Computed values

We ran MACE-MPA-0 (machine-learned potential) on a neutral Ge vacancy defect (VGe) (4-fold site) in NbNiGe2 (P4/nmm) (32-atom cell, from the pure elements) and found that its defect formation enthalpy ΔH_f is 2.69 eV.

We ran HSE06 on a neutral Cd-on-Zn antisite in CdZn3Sn2O8 (R-3m) (28-atom cell, from the pure elements) (remark: doubtful: it includes the strain energy of another functional's geometry) and found that its defect formation enthalpy ΔH_f is 1.04 eV.

We ran PBEsol on a neutral Sn antisite on the Te site (SnTe) (site 1 of 3) in SnPb5Se3Te3 (Cm) (36-atom cell, from the pure elements) (remark: doubtful) and found that its defect formation enthalpy ΔH_f is 1.79 eV.

When a neutral Ag vacancy defect (VAg) in InAg2Sc (Fm-3m) (64-atom cell, from the pure elements) is calculated with SG4 (remark: doubtful: it includes the strain energy of another functional's geometry), the defect formation enthalpy ΔH_f is 0.88 eV.

We ran PBEsol on the neutral H interstitial (H_i) in Ga2Au3Ba (P6/mmm) (36-atom cell, from the pure elements) and found that its defect formation enthalpy ΔH_f is 0.23 eV.

We ran PET-OMAD-S (machine-learned potential) on a neutral Y antisite on the Pd site (YPd) in PdYAs2 (C2/m) (32-atom cell, from the pure elements) and found that its defect formation enthalpy ΔH_f is -1.03 eV.

When a neutral Al vacancy defect (VAl) in AlCu2Ta (P4/mmm) (32-atom cell, from the pure elements) is calculated with SOGGA11 (remark: doubtful: it includes the strain energy of another functional's geometry), the defect formation enthalpy ΔH_f is 1.02 eV.

When a neutral Se interstitial in Pd2AsSe (P21/c) (32-atom cell, from the pure elements) is calculated with PET-MAD-S 1.6 (machine-learned potential), the defect formation enthalpy ΔH_f is 2.11 eV.

When a neutral F interstitial (F_i) in Hg3S2F2 (I2_13) (28-atom cell, from the pure elements) is calculated with PBEsol, the defect formation enthalpy ΔH_f is -0.17 eV.

We ran N12 on a neutral Ir vacancy in ScFeIrRh (F-43m) (32-atom cell, from the pure elements) (remark: doubtful: it includes the strain energy of another functional's geometry) and found that its defect formation enthalpy ΔH_f is 1.44 eV.

When a neutral Os vacancy defect (VOs) in OsThSi3 (I4mm) (25-atom cell, from the pure elements) is calculated with r²SCAN-L (remark: doubtful: it includes the strain energy of another functional's geometry), the defect formation enthalpy ΔH_f is 2.84 eV.

When a neutral Mg vacancy defect (VMg) (site 2 of 2) in ZnCdMg2O4 (P4/mmm) (32-atom cell, from the pure elements) is calculated with r²SCAN+rVV10 (remark: doubtful: it includes the strain energy of another functional's geometry), the defect formation enthalpy ΔH_f is 7.59 eV.

When a neutral Ga-on-Co antisite in ZrCoGa2 (Cmcm) (32-atom cell, from the pure elements) is calculated with PET-OMat-S (machine-learned potential), the defect formation enthalpy ΔH_f is 0.58 eV.

When a neutral Li vacancy defect (VLi) in Li2TeCl6 (P-31m) (27-atom cell, from the pure elements) is calculated with r²SCAN+D3(BJ), the defect formation enthalpy ΔH_f is 4.52 eV.

When the neutral H interstitial (H_i) in Cr2MnGeS6 (R3) (30-atom cell, from the pure elements) is calculated with SCAN+rVV10 (remark: doubtful: it includes the strain energy of another functional's geometry), the defect formation enthalpy ΔH_f is 0.26 eV.

We ran PET-OMAD-S+D3(BJ) (machine-learned potential) on a neutral S vacancy defect (VS) (site 8 of 10) in ordered W0.8Mo0.2S2 (R3m) (45-atom cell, from the pure elements) and found that its defect formation enthalpy ΔH_f is 3.65 eV.

We ran PBEsol on a neutral Sb vacancy defect (VSb) in Ga6PAs3Sb2 (C222) (24-atom cell, from the pure elements) (remark: doubtful: it relaxed to a cell whose proportions differ from the given one's by over 8%) and found that its defect formation enthalpy ΔH_f is 2.61 eV.

We ran r2SCAN on a neutral Ge-on-Mn antisite (next to 3 Al, 2 Ge and 7 Mn) in Mn4AlGe (Pmc21) (24-atom cell, from the pure elements) and found that its defect formation enthalpy ΔH_f is 0.67 eV.

When the neutral Ar interstitial (Ar_i) in HfScSb (P4/nmm) (24-atom cell, from the pure elements) is calculated with optB86b-vdW (remark: doubtful: it includes the strain energy of another functional's geometry), the defect formation enthalpy ΔH_f is 4.91 eV.

We ran LDA on a neutral Pd antisite on the Pt site (PdPt) in CuPdPtFe (I-4m2) (32-atom cell, from the pure elements) (remark: doubtful: it includes the strain energy of another functional's geometry) and found that its defect formation enthalpy ΔH_f is 0.27 eV.

We ran r2SCAN on the neutral H interstitial (H_i) in Ag2Pd5Zr (I4/mmm) (32-atom cell, from the pure elements) and found that its defect formation enthalpy ΔH_f is 0.13 eV.

We ran LDA on a neutral Ag vacancy defect (VAg) (next to 6 Ag, 3 In and 5 Mg) in InAg3Mg2 (Cmmm) (36-atom cell, from the pure elements) (remark: doubtful: it includes the strain energy of another functional's geometry) and found that its defect formation enthalpy ΔH_f is 0.73 eV.

When a neutral Au vacancy (8-fold site) in Sc6Au5Ga (C2/m) (36-atom cell, from the pure elements) is calculated with PBEsol, the defect formation enthalpy ΔH_f is 1.92 eV.

When a neutral Br antisite on the Sb site (BrSb) in Ca3SbBr3 (Pm-3m) (28-atom cell, from the pure elements) is calculated with GAM (remark: doubtful: it includes the strain energy of another functional's geometry), the defect formation enthalpy ΔH_f is 0.68 eV.

When a neutral Cs interstitial (Cs_i) in AgCs2As (Cmcm) (32-atom cell, from the pure elements) is calculated with SevenNet-0 (machine-learned potential), the defect formation enthalpy ΔH_f is 1.49 eV.

When a neutral P vacancy defect (VP) (next to 1 Al and 3 Ga) in Al2GaP3 (P3m1) (24-atom cell, from the pure elements) is calculated with r²SCAN+D3(BJ) (remark: doubtful: it includes the strain energy of another functional's geometry), the defect formation enthalpy ΔH_f is 3.90 eV.

We ran optB88-vdW on a neutral vanadium antisite on the Ta site in W3VTa2 (P4/mmm) (24-atom cell, from the pure elements) (remark: doubtful: it includes the strain energy of another functional's geometry) and found that its defect formation enthalpy ΔH_f is 0.15 eV.

We ran r2SCAN on a neutral Sr antisite on the Pt site (SrPt) in PtCa3Sr (Pm-3m) (40-atom cell, from the pure elements) and found that its defect formation enthalpy ΔH_f is 4.80 eV.

We ran r2SCAN on a neutral Si vacancy (site 1 of 7) in Ge2Si7C (R3m) (30-atom cell, from the pure elements) and found that its defect formation enthalpy ΔH_f is 2.45 eV.

We ran r2SCAN on a neutral Nb antisite on the Ti site (NbTi) (site 2 of 2) in NbTi2Zr2N5 (R3m) (40-atom cell, from the pure elements) (remark: doubtful: the cells may differ in a second way, such as a distortion that only some of them made, so their differences needn't come from the stated change) and found that its defect formation enthalpy ΔH_f is 1.29 eV.

We ran HSE06 on a neutral Ca vacancy in CaZn4Si3 (P4/mmm) (32-atom cell, from the pure elements) (remark: doubtful: it includes the strain energy of another functional's geometry) and found that its defect formation enthalpy ΔH_f is 2.34 eV.

We ran WC on a neutral Mg vacancy defect (VMg) (site 2 of 3) in ordered Mg0.625Zn0.375O (P2/m) (32-atom cell, from the pure elements) (remark: doubtful: it includes the strain energy of another functional's geometry) and found that its defect formation enthalpy ΔH_f is 8.17 eV.